First-principles data

| formula | space group | theory | remark | elastic constant C11 [GPa] |
|---|---|---|---|---|
| ZrO2 | P42/nmc | DFT (PBE) | doubtful | 337.5 |